DFT results

- methyl-terminated amorphous SiO2 with residual OH (2.8 Si-CH3 and 1.4 OH per nm²), a model of SiOCH, reaction C2H3O2* + H2O → AcOH + OH* at a full inhibitor layer of acetic acid (bound by AcOH + OH* → C2H3O2* + H2O; 0.7 per nm²), lateral cell area 1.45 nm², under 10 Pa of gas: transition-state theory on HSE06-D3(BJ)//r2SCAN+rVV10 (remark: r2SCAN+rVV10 missed its lab check on layers' densities and losses; one patch of a glass that a learned potential made; the slab may have a lower form) log10 of the net rate per site in s⁻¹ at 150 °C, ignoring competing reactions -1.1, log10 of the net rate per site in s⁻¹ at 250 °C, ignoring competing reactions -1.0, log10 of the net rate per site in s⁻¹ at 350 °C, ignoring competing reactions -0.9, log10 of the net rate per site in s⁻¹ at 450 °C, ignoring competing reactions -0.8